[r2SCAN + T-matrix and Boltzmann transport] β-SiC, nitrogen substituting for carbon (N_C), charge state +1, free-carrier scattering neglected, defect concentration 1 × 10²⁰ cm⁻³ (remark: this method missed its lab check on dopants that give free carriers; the defect's scattering is probably a little low; the change in the bonds probably reaches beyond the atoms calculated): mean phonon-defect scattering rate from the force-constant change alone (2 THz) = 0.0015 ns⁻¹, mean phonon-defect scattering rate from the force-constant change alone (3 THz) = 0.0091 ns⁻¹, mean phonon-defect scattering rate from the force-constant change alone (4 THz) = 0.037 ns⁻¹, mean phonon-defect scattering rate from the force-constant change alone (6 THz) = 0.31 ns⁻¹, mean phonon-defect scattering rate from the force-constant change alone (8 THz) = 1.7 ns⁻¹, mean phonon-defect scattering rate from the force-constant change alone (12 THz) = 11 ns⁻¹
[PBEsol (partly with r2SCAN force constants) + T-matrix and Boltzmann transport] monoclinic HfO₂ (space group No. 14), vanadium substituting for hafnium, charge state +1, free-carrier scattering neglected, defect concentration 1 × 10²⁰ cm⁻³ (remark: the same calculation in r2SCAN missed its lab check on dopants that give free carriers; the defect's scattering is probably a little low; the host's anharmonic force constants fit less well than usual): mean phonon-defect scattering rate from the force-constant change alone (1.5 THz) = 3.1 ns⁻¹, mean phonon-defect scattering rate from the force-constant change alone (2 THz) = 19 ns⁻¹, mean phonon-defect scattering rate from the force-constant change alone (3 THz) = 68 ns⁻¹, mean phonon-defect scattering rate from the force-constant change alone (4 THz) = 57 ns⁻¹, mean phonon-defect scattering rate from the force-constant change alone (6 THz) = 73 ns⁻¹, mean phonon-defect scattering rate from the force-constant change alone (8 THz) = 110 ns⁻¹
[PBEsol (partly with r2SCAN force constants) + T-matrix and Boltzmann transport] β-Ga2O3 (space group C2/m), Al on Ga's site, tetrahedral Ga site, neutral, 1e20 defects/cm³ (remark: the same calculation in r2SCAN missed its lab check): mean phonon-defect scattering rate from the force-constant change alone (1.5 THz) = 0.047 ns⁻¹, mean phonon-defect scattering rate from the force-constant change alone (2 THz) = 0.21 ns⁻¹, mean phonon-defect scattering rate from the force-constant change alone (3 THz) = 1.3 ns⁻¹, mean phonon-defect scattering rate from the force-constant change alone (4 THz) = 7.4 ns⁻¹, mean phonon-defect scattering rate from the force-constant change alone (6 THz) = 21 ns⁻¹
[r2SCAN + T-matrix and Boltzmann transport] diamond-cubic Ge, substitutional indium (In_Ge), charge state -1, free-carrier scattering neglected, defect concentration 1 × 10²⁰ cm⁻³ (remark: this method missed its lab check on dopants that give free carriers): mean phonon-defect scattering rate from the force-constant change alone (0.5 THz) = 0.011 ns⁻¹, mean phonon-defect scattering rate from the force-constant change alone (1 THz) = 0.20 ns⁻¹, mean phonon-defect scattering rate from the force-constant change alone (1.5 THz) = 1.8 ns⁻¹, mean phonon-defect scattering rate from the force-constant change alone (2 THz) = 41 ns⁻¹, mean phonon-defect scattering rate from the force-constant change alone (3 THz) = 29 ns⁻¹, mean phonon-defect scattering rate from the force-constant change alone (4 THz) = 4.9 ns⁻¹